bare TiN(100), reaction C2H5O* → C2H4 + O* + H* at a full inhibitor layer of ethanol (bound by EtOH → C2H5O* + ½ H2; 6.7 per nm²), 1.78 nm² cell
functional: r2SCAN+rVV10
product-state length of the newly formed H–N bond: 1.03 Å